DFT results

Q: What does PBE0 give for tetragonal CaCu2O2 [I41/amd, #141]?
A: The energy of formation is -1.47 eV per atom.

Experiment gives Ca(BrO3)2(H2O) (phase not stated) a density of 3.33 g/cm³.
Task: estimate the r2SCAN result for monoclinic Ca(BrO3)2·H2O [P21/c, #14].
Answer: density 3.36 g/cm³, energy above competing phases 82 meV/atom and cohesive energy 3.23 eV/atom

Q: What does HSE06 give for orthorhombic Sr2Al6O11 [Pnnm, #58]?
A: The theoretical least direct gap is 5.99 eV and the theoretical band gap with spin-orbit coupling is 5.99 eV.

Experiment gives GaN (F-43m) a band gap of 3.23 eV (β, 300 K, direct).
Task: estimate the r2SCAN result for zinc blende gallium nitride [F-43m, #216].
Answer: theoretical band gap 2.13 eV

Task: estimate the r2SCAN+DMFT at 600 K, paramagnetic result for trigonal Ga2V4O9 [P-3c1, #165] (double counting: following, kelvin: 600).
Answer: paramagnet's largest lasting local moment along one axis by DMFT 1.92 μB and largest instantaneous local moment along one axis by DMFT 2.13 μB

Q: What does r2SCAN give for orthorhombic Th3SnC [Cmcm, #63]?
A: The net moment is 0.00 μB per atom.

Task: estimate the r2SCAN+U result for orthorhombic nickel(II) phosphate [Cmce, #64] (remark: the magnetic order is undecided).
Answer: largest atomic moment 1.72 μB, magnetisation 0.19 T and lead of parallel spins over the best other order -3.2 meV per magnetic atom

Task: estimate the PBEsol result for Ca7Sb3N2 [I4/mmm] (wavelength: 633, thickness: 10).
Answer: yellowness b* -9, chroma C* 9, share of sunlight that a flat surface absorbs 71 %, transmittance of daylight through a film 10 nm thick 63 %, width of the hyperbolic range of photon energy 0.00 eV and contrast of the reflectance between polarisations at 633 nm 2 points

Task: estimate the r2SCAN result for tetragonal LiZrIn6 [P4/mmm, #123].
Answer: theoretical band gap 0.00 eV

Task: estimate the an independent-particle absorption spectrum (r2SCAN, shifted to HSE06's gap) result for TiGeO4 [Cmmm].
Answer: theoretical height of the onset of absorption above the band gap 0.70 eV, birefringence at 589 nm 0.168 and refractive index at 589 nm 2.27

Task: estimate the r2SCAN, at 300 K with vibrations result for trigonal Sc3SeS2 [P-3m1, #164].
Answer: volume at 300 K with vibrations by r2SCAN 18.80 Å³ per atom

Task: estimate the r2SCAN's bands fitted to HSE06's (with spin-orbit coupling) result for chalcopyrite CdGeP2 [I-42d].
Answer: band gap of the bands used, in HSE06 with spin-orbit coupling 1.75 eV

Task: estimate the r2SCAN+rVV10 result for tetragonal LaAuSb2 [P4/nmm, #129].
Answer: net moment 0.00 μB per atom

Experimentally, Si2ON2 (Cmc21) has a density of 2.81 g/cm³ (orthorhombic, theoretical (full) density).
Task: estimate the HSE06 result for orthorhombic disilicon dinitride oxide [Cmc21, #36].
Answer: theoretical least direct gap 6.58 eV, density 2.80 g/cm³ and energy above competing phases -28 meV/atom

Task: estimate the r2SCAN+rVV10 result for trigonal Ca3Au2Bi(01-13) surface [P-3m1, #164].
Answer: surface energy 0.72 J/m²

Task: estimate the r2SCAN+rVV10 result for tetragonal CuIn2PS2 [I-4m2, #119].
Answer: theoretical band gap 0.22 eV